With MACE-MPA-0 (machine-learned potential), we obtain for HgZn<sub>3</sub>S<sub>2</sub>Se<sub>2</sub> (space group R3m) a lowest q = 0 optical phonon frequency ν<sub>opt</sub> (minus sign if imaginary) of 24.26 cm^-1.
With MACE-MPA-0 (machine-learned potential), we obtain for Co3Ni2 (space group R-3m) a lowest q = 0 optical phonon frequency ν<sub>opt</sub> (minus sign if imaginary) of 86.97 cm^-1.
Calculations on BaCaAl<sub>2</sub>Bi<sub>4</sub> intermetallic (space group Imma) with PET-OMAD-S (machine-learned potential) yield a lowest q = 0 optical phonon frequency ν<sub>opt</sub> (minus sign if imaginary) of 23.49 cm^-1.
Calculations on Ag<sub>7</sub>Cu intermetallic (space group Cmmm) with DFT-PBEsol yield a lowest q = 0 optical phonon frequency ν<sub>opt</sub> (minus sign if imaginary) of 65.78 cm^-1.
Calculations on Mn3AgAl4 (space group Pmmm) with PET-OMat-S (machine-learned potential) yield a lowest q = 0 optical phonon frequency ν<sub>opt</sub> (minus sign if imaginary) of -81.16 cm^-1.
Calculations on NaUO<sub>4</sub> (sodium uranium oxide) (space group R-3m) (+3.6% biaxial strain in the (0001) plane) with DFT (r2SCAN) yield a lowest q = 0 optical phonon frequency ν<sub>opt</sub> (minus sign if imaginary) of 113.9 cm^-1.
Calculations on BaZn<sub>2</sub>Bi<sub>2</sub> intermetallic (space group I4/mmm) with DFT-PBEsol yield a lowest q = 0 optical phonon frequency ν<sub>opt</sub> (minus sign if imaginary) of 60.16 cm^-1.
Calculations on CuAg<sub>4</sub>Zn<sub>4</sub> intermetallic (space group I4/mmm) with MACE-MPA-0 (machine-learned potential) yield a lowest q = 0 optical phonon frequency ν<sub>opt</sub> (minus sign if imaginary) of 64.71 cm^-1.
Calculations on Na3SbTe4 (space group I-43m) with DFT-PBEsol yield a lowest q = 0 optical phonon frequency ν<sub>opt</sub> (minus sign if imaginary) of 23.31 cm^-1.
With PET-OMat-S (machine-learned potential), we obtain for Ru<sub>2</sub>CoPtNi<sub>2</sub> intermetallic (space group P4mm) a lowest q = 0 optical phonon frequency ν<sub>opt</sub> (minus sign if imaginary) of 84.38 cm^-1.
Calculations on NiAl3 (space group Pmmm) (-0.8% biaxial strain in the (001) plane) with vdW-DF yield a lowest q = 0 optical phonon frequency ν<sub>opt</sub> (minus sign if imaginary) of 112.2 cm^-1.
With DFT-PBEsol, we obtain for SrRu<sub>2</sub>Pb<sub>2</sub> intermetallic (space group I4/mmm) a lowest q = 0 optical phonon frequency ν<sub>opt</sub> (minus sign if imaginary) of -34.16 cm^-1.
Calculations on Ba2HfGeO6 (space group P4/mmm) with SevenNet-0 (machine-learned potential) yield a lowest q = 0 optical phonon frequency ν<sub>opt</sub> (minus sign if imaginary) of -216.0 cm^-1.
With PET-MAD-S 1.6 (machine-learned potential), we obtain for LaZrAgN (lanthanum zirconium silver nitride) (space group Cmcm) a lowest q = 0 optical phonon frequency ν<sub>opt</sub> (minus sign if imaginary) of 57.14 cm^-1.
Calculations on CaSbO<sub>3</sub> (space group C2/m) with SevenNet-l3i5 (machine-learned potential) yield a lowest q = 0 optical phonon frequency ν<sub>opt</sub> (minus sign if imaginary) of 50.42 cm^-1.
Calculations on Y<sub>2</sub>P (yttrium phosphide) (space group P4/nmm) with hybrid DFT (HSE06) yield a lowest q = 0 optical phonon frequency ν<sub>opt</sub> (minus sign if imaginary) of 100.0 cm^-1.
With PET-OMat-S (machine-learned potential), we obtain for InGa<sub>3</sub>AsBi<sub>3</sub> (space group Amm2) a lowest q = 0 optical phonon frequency ν<sub>opt</sub> (minus sign if imaginary) of 21.61 cm^-1.
With MACE-MPA-0 (machine-learned potential), we obtain for Ru<sub>3</sub>Ge (ruthenium germanide) (space group P6<sub>3</sub>/mmc) a lowest q = 0 optical phonon frequency ν<sub>opt</sub> (minus sign if imaginary) of -65.06 cm^-1.
Calculations on BaMg<sub>2</sub>LaCo intermetallic (space group P4/mmm) with SevenNet-l3i5 (machine-learned potential) yield a lowest q = 0 optical phonon frequency ν<sub>opt</sub> (minus sign if imaginary) of -52.04 cm^-1.
With MACE-MPA-0 (machine-learned potential), we obtain for HfNb<sub>11</sub> intermetallic (space group Immm) a lowest q = 0 optical phonon frequency ν<sub>opt</sub> (minus sign if imaginary) of 74.83 cm^-1.
Calculations on Nb2MoIrO8 (space group Imm2) with PET-OMat-S (machine-learned potential) yield a lowest q = 0 optical phonon frequency ν<sub>opt</sub> (minus sign if imaginary) of 77.16 cm^-1.
With DFT-PBEsol, we obtain for ScPS<sub>2</sub>Se<sub>2</sub> (space group P1) a lowest q = 0 optical phonon frequency ν<sub>opt</sub> (minus sign if imaginary) of 58.20 cm^-1.
Calculations on Ca2MgO3 (space group P-3m1) with rigid-ion Morse (force field) yield a lowest q = 0 optical phonon frequency ν<sub>opt</sub> (minus sign if imaginary) of 158.8 cm^-1.
With DFT-PBEsol, we obtain for Pd<sub>4</sub>NiCuSn<sub>2</sub> intermetallic (space group Pmmm) a lowest q = 0 optical phonon frequency ν<sub>opt</sub> (minus sign if imaginary) of 90.90 cm^-1.
With MACE-MPA-0 (machine-learned potential), we obtain for CdZn<sub>7</sub>S<sub>6</sub>Se<sub>2</sub> (space group P3m1) a lowest q = 0 optical phonon frequency ν<sub>opt</sub> (minus sign if imaginary) of 26.74 cm^-1.
Calculations on MgCoGa intermetallic (space group P4/nmm) with hybrid DFT (HSE06) yield a lowest q = 0 optical phonon frequency ν<sub>opt</sub> (minus sign if imaginary) of 142.9 cm^-1.
With rVV10, we obtain for PbNi<sub>2</sub>Br<sub>6</sub> (lead nickel bromide) (space group P-31m) a lowest q = 0 optical phonon frequency ν<sub>opt</sub> (minus sign if imaginary) of 22.78 cm^-1.
With PET-MAD-S 1.6 (machine-learned potential), we obtain for Sr<sub>3</sub>Zn<sub>2</sub>P<sub>4</sub> (strontium zinc phosphide) (space group C2/m) a lowest q = 0 optical phonon frequency ν<sub>opt</sub> (minus sign if imaginary) of 91.27 cm^-1.
With DFT-PBEsol, we obtain for K2NaNF6 (space group Fm-3m) a lowest q = 0 optical phonon frequency ν<sub>opt</sub> (minus sign if imaginary) of 59.58 cm^-1.
Calculations on NbPd<sub>5</sub>Si (niobium palladium silicide) (space group P4/mmm) with DFT-PBEsol yield a lowest q = 0 optical phonon frequency ν<sub>opt</sub> (minus sign if imaginary) of 104.2 cm^-1.
Calculations on Ta<sub>4</sub>AuHgC<sub>2</sub> (tantalum gold mercury carbide) (space group P-6m2) with PET-OMAD-S (machine-learned potential) yield a lowest q = 0 optical phonon frequency ν<sub>opt</sub> (minus sign if imaginary) of 46.28 cm^-1.
With DFT-PBEsol, we obtain for sodium aluminum double tungstate (space group P-3m1) a lowest q = 0 optical phonon frequency ν<sub>opt</sub> (minus sign if imaginary) of 47.93 cm^-1, an orientationally averaged electronic relative permittivity ε<sub>r</sub>,∞ of 3.161, an energy at which optical absorption first reaches 10 per micrometre of 4.733 eV, a R(589 nm) of 11.90 %, a refractive index n (λ = 589 nm) of 2.054 and an extinction coefficient at 589 nm of 0.000. Experimentally, NaAlW2O8 (orthorhombic) has a refractive index of 1.702 (at 589 nm, greatest principal value).